r2SCAN+D3(BJ) gives a sheet of Ni3GaTe2 (two layers, turned 180°, Te over Te) a D(E) averaged from about 0.2 eV below to about 0.2 eV above E$_F$ of 0.589 states/eV per atom and an adhesion energy between the two layers of 0.362 J m-2. r2SCAN+rVV10+SOC predicts that a two-dimensional structure of MnSeTe (parallel bilayer, Se-on-Se stacking) has a D(E) averaged from about 0.2 eV below to about 0.2 eV above E$_F$ of 0.370 states/eV per atom, a largest local magnetic moment (spin contribution) of 3.567 μB and a maximum absolute site-resolved orbital moment m$_{orb}$ of 0.038 μB.